{"formula": "C2H2F3KO4S", "sg": "P21/c", "case": "(1 0 0) surface, outermost layer F, subsurface F and H, from the bulk band edges", "xc": "r²SCAN+rVV10", "E_vac − E_CBM [eV]": 0.7}
{"formula": "ZnMnSi2O6", "sg": "C2/c", "case": "(100) surface, ending in O over O, Si, half a plane of O and ZnMn, from the bulk band edges", "xc": "HSE06", "E_vac − E_CBM [eV]": 3.9}
{"formula": "Mg2B2O5", "sg": "P-1", "case": "(10-1) surface, ending in O over Mg, from the bulk band edges", "xc": "HSE06", "E_vac − E_CBM [eV]": 0.3}
{"formula": "Ag2MgInF7 weberite", "case": "(0 1 1) surface, outermost layer half a plane of F, subsurface F and F, from the bulk band edges", "xc": "r²SCAN", "E_vac − E_CBM [eV]": 5.0}
{"formula": "CuAl3P2Se2", "sg": "P-4m2", "case": "(114) surface, ending in CuAl3P2Se2 over CuAl3P2Se2, from the bulk band edges", "xc": "HSE06", "E_vac − E_CBM [eV]": 3.8}
{"formula": "Zn2Sn2SbAs3", "sg": "C2", "case": "(0 0 1) surface, outermost layer half a plane of Sb, subsurface Zn, from the bulk band edges", "xc": "r²SCAN+rVV10", "E_vac − E_CBM [eV]": 4.4}
{"formula": "tetragonal LaVO4", "sg": "I41/amd", "case": "(1 1 0) surface, outermost layer 2 O, subsurface LaV, from the bulk band edges", "xc": "HSE06", "E_vac − E_CBM [eV]": 3.8}
{"formula": "CuMnVO4", "sg": "Cmcm", "case": "(1 0 0) surface, outermost layer half a plane of O, subsurface CuMnVO2, 2 O and CuMnVO2, from the bulk band edges", "xc": "HSE06", "E_vac − E_CBM [eV]": 3.7}
{"formula": "Sr2BN2I", "sg": "P21/m", "case": "(0 0 1) surface, outermost layer SrNI, subsurface B, from the bulk band edges", "xc": "r²SCAN", "E_vac − E_CBM [eV]": 1.3}
{"formula": "monoclinic LaTaO4", "sg": "P21/c", "case": "(012) surface, ending in O over 2 O, from the bulk band edges", "xc": "r²SCAN", "E_vac − E_CBM [eV]": 3.0}
{"formula": "SrZrO3", "sg": "Cmcm", "case": "(0 0 1) surface, outermost layer O, subsurface Zr2O2, from the bulk band edges", "xc": "HSE06", "E_vac − E_CBM [eV]": 1.3}
{"formula": "Na2LiGaAs2", "sg": "Cmce", "case": "(130) surface, ending in Na over As, Na, LiGa, As, Na and As, from the bulk band edges", "xc": "HSE06", "E_vac − E_CBM [eV]": 1.9}
{"formula": "Y4C7", "sg": "P21/c", "case": "(010) surface, ending in Y over Y and C, from the bulk band edges", "xc": "r²SCAN", "E_vac − E_CBM [eV]": 2.8}
{"formula": "SrTe3O8", "sg": "P42/m", "case": "(1 1 0) surface, outermost layer half a plane of Sr, subsurface O, from the bulk band edges", "xc": "r²SCAN", "E_vac − E_CBM [eV]": 2.2}
{"formula": "Y2As4O9", "sg": "P-1", "case": "(010) surface, ending in YO over AsO, from the bulk band edges", "xc": "r²SCAN", "E_vac − E_CBM [eV]": 2.3}
{"formula": "LaTa3O9", "sg": "C2/m", "case": "(0 0 1) surface, outermost layer La2O3, subsurface 6 O, from the bulk band edges", "xc": "HSE06", "E_vac − E_CBM [eV]": 1.5}